Computed values

- gas-phase protolysis Pt(MeCp)(CH3)2Cl + HCl → Pt(MeCp)(CH3)Cl2 + CH4: PW6B95-D3(BJ)//ωB97X-D3(BJ) (remark: the same calculation in ωB97M-V missed its lab check on transition metals' reaction enthalpies) enthalpy of reaction at 298 K -58.1 kJ/mol
- amorphous oxide of Ga and Zn in the atomic ratio 1:1, Zn atom (bonded to 4 O; 3.03 Å from the defect) at an O vacancy with one H 2.2 Å away (charge -1; as H on metal; the missing O was bonded to 1 Ga and 3 Zn; the metals nearest to the vacant site are Ga at 1.5 Å, Zn at 1.7 Å, Zn at 1.8 Å, Zn at 2.0 Å and Ga at 3.3 Å): LAK on r2SCAN geometries (remark: such values missed their lab check; a learned potential made the glass; metals trap two of the electrons; the sign means little, as η is near 1) ⁶⁷Zn NQCC (C_Q) -23.3 MHz
- the gas-phase dissociative electron attachment e⁻ + TaCl5(PH3) → TaCl5⁻ + PH3: CCSD(T)//ωB97X-D3(BJ) (remark: not checked against measurements) reaction threshold energy from thermochemistry at 0 K -1.95 eV
- the reaction HCl* → Cl* + H* on Ni/Si-terminated NiSi(111) precovered with 6.9 Cl per nm², 1.16 nm² cell: RPBE//rev-vdW-DF2 ETS − E(gas-phase reactant) 1.06 eV, change in apparent activation energy relative to the clean surface, both measured from the gas phase 0.88 eV
- α-cristobalite SiO2(101) with 4.9 single silanols per nm², reaction O-GeH3* + H2O → O-GeH2(OH)* + H2 (co-reactant's ligand exchange; following O-H* + Ge2H6 → O-GeH3* + GeH4; the grafted Ge is bonded to one O of the surface; GeH3 = germyl), 1.63 nm² cell: HSE06-D3(BJ)//r2SCAN+rVV10 computed E_gap (thin slab, incl. surface states, before reaction) 7.42 eV, energy of the slab's highest occupied state with respect to vacuum prior to reaction -8.71 eV, slab LUMO energy relative to vacuum before the reaction step -1.28 eV, computed thin-slab band gap including surface states at the transition state 6.05 eV, computed energy gap of the reacted thin slab including surface states once any gaseous product has left 7.53 eV, slab HOMO energy vs. vacuum after reaction (any gas-phase product removed) -8.79 eV
- monoclinic zirconia, Mg replacing Zr (Mg(Zr)), overall spin moment 2 μB when the defect charge is +2, 1 μB when it is +1: HISS (remark: the same atoms are lower as another defect; such values missed their lab check) vertical emission energy for radiative electron capture at charge state +2 3.91 eV
- monoclinic HfO2 (space group P21/c), C on O's site next to La on Hf's site, on the O site with 3 Hf neighbours at a mean 2.08 Å, net spin 2 μB at charge +1 and 1 μB at charge 0, in a metastable form at charge 0: HISS (remark: it has rearranged away from the named sites; one charge is never the lowest (negative U); this method missed its lab check) (0/+1) defect level above the top of the valence band 3.72 eV, (0/+1) defect level below the bottom of the conduction band 2.86 eV
- prereactive complex in the gas-phase abstraction reaction of O atoms with Si(CH3)4 forming Si(CH2)(CH3)3 and OH, on the triplet surface: ωB97X-D3(BJ) C–H distance (bond broken in the reaction) 1.10 Å, C-H Mayer bond order (bond broken by the reaction) 0.93, separation of the oxygen and hydrogen atoms between which the reaction forms a bond 2.61 Å, O–H Mayer BO (bond made in the reaction) 0.00
- the aqueous cleavage of the Ge-O bond of Ge(SiH3)3-OH (a cluster model of SiGe) by F⁻, 3 further explicit waters, etchant at 1 mol/L, an alternative to the lowest path found, associative path: ωB97M-V/C-PCM//B3LYP-D4 (remark: this method missed its lab check; rough, as a constrained structure stands in for a saddle) maximum Gibbs energy rise from the reactants or any minimum to a later transition state at 25 °C 78.6 kJ/mol
- bare TiN(100), surface Ti atom (bonded to 5 N, and to O of the adsorbate; 0.1 Å above the adsorbate-free surface's top heavy atom; one of 2 alike) beside intact adsorbed SO2, coverage 0.86 per nm²: r2SCAN+rVV10 distance from Ti to its nearest bonded N neighbour 2.09 Å, largest bonded Ti–N distance 2.20 Å, Ti–O bond length to the adsorbate 2.03 Å
- a single Hf adatom at a close-packed step of V(110): RPBE (remark: the same calculation in r2SCAN+rVV10 missed its lab check on metal adatoms; the program warned about an electronic state) adsorption energy at the step foot, relative to the free atom (negative = bound) -6.050 eV
- the reaction cyclo[CH(SiI2)CHCHCHCH]* → cyclo[CH(SiI)CHCHCHCH]* + I* on Sc/Si-terminated ScSi(010) (axes c < a < b): harmonic transition-state theory on RPBE//rev-vdW-DF2 (remark: only an estimate, as no saddle converged) log10 of the rate constant of the forward reaction in s⁻¹ at 200 °C 11.1, log10 of the rate constant of the forward reaction in s⁻¹ at 300 °C 11.4, log10 of the rate constant of the forward reaction in s⁻¹ at 400 °C 11.7, log10 of the reverse reaction rate per site in s⁻¹ at unit coverages and 300 °C -1.3